Computed values

DFT-HSE06 predicts that L12 HfIr₃ has an elastic stiffness coefficient c44 of 241.2 GPa, a VRH Poisson's ratio of 0.241, a longitudinal sound speed in the polycrystalline material of 5.234 km s⁻¹, a transverse elastic wave velocity in the polycrystal of 3.057 km s⁻¹ and a Debye temperature from elastic constants of 407.6 K.

PET-OMat-S (machine-learned potential) predicts that InMn₂Rh₃ [P4/mmm] has an elastic stiffness coefficient c44 of 87.81 GPa, a VRH Poisson's ratio of 0.301, a longitudinal sound speed in the polycrystalline material of 5.024 km s⁻¹, a transverse elastic wave velocity in the polycrystal of 2.680 km s⁻¹ and a Debye temperature from elastic constants of 361.4 K.

PET-OMat-S (machine-learned potential) predicts that Co₆InSb [P4/mmm] has an elastic stiffness coefficient c44 of 75.24 GPa, a VRH Poisson's ratio of 0.360, a longitudinal sound speed in the polycrystalline material of 4.685 km s⁻¹, a transverse elastic wave velocity in the polycrystal of 2.192 km s⁻¹ and a Debye temperature from elastic constants of 312.4 K.

PET-OMat-S (machine-learned potential) predicts that Mg5Sn3 [P4/mmm] has an elastic stiffness coefficient c44 of 10.66 GPa, a VRH Poisson's ratio of 0.363, a longitudinal sound speed in the polycrystalline material of 3.777 km s⁻¹, a transverse elastic wave velocity in the polycrystal of 1.754 km s⁻¹ and a Debye temperature from elastic constants of 203.7 K.